Computed values

crystal	space group	case	functional	remark	isotropic component of the aluminum-27 hyperfine interaction [MHz]	axial part b of the aluminum-27 hyperfine interaction (A∥ = A$_{iso}$ + 2b) [MHz]
wurtzite AlN	-	complex of a Hf atom occupying an Al lattice site and a B atom occupying an Al lattice site, charge 0, spin 1/2, about C1 symmetry, nucleus: Al with 4 N at 1.85 to 1.90 Å, 3.26 Å from the atom with the most spin	DFT-HSE06	the isotropic part lacks core polarization	48.4	2.41
α-Al2O3	R-3c	Co on Al's site, charge -1, spin 3/2, about C3 symmetry, nucleus: Al with 6 O at 1.83 to 2.02 Å, 2.78 Å from the atom with the most spin, mean of 3 alike	DD-PBE0 on HSE06 geometries	the isotropic part lacks core polarization	-0.25	0.87